Formula	Symmetry	Functional	Energy relative to the composition-weighted average of Ag2MgC2O6 and Li2MgC2O6 in their R-3 forms [meV/atom]
LiAg3Mg2C4O12	P1, triclinic	PBEsol	10.95